DFT results

Formula	Symmetry	System	Method	Specific surface energy [J m⁻²]
Ni2Ga(11-22) slab	P63/mmc	no spin	DFT (r2SCAN)	2.0
SnI2Br2(201) slab	C2/c	-	r2SCAN+rVV10	0.1